DFT results

Within harmonic transition-state theory on RPBE//rev-vdW-DF2, CH3C(C)CHC* → CH2C(C)CHC* + H* on Ru(0001) is found to have a log10 of the forward rate constant in s⁻¹ (200 °C) of 3.5, a log10 of the forward rate constant in s⁻¹ (300 °C) of 5.1, a log10 of the forward rate constant in s⁻¹ (400 °C) of 6.2 and a log10 of the backward rate constant in s⁻¹ (300 °C, per site at unit coverages) of 6.1.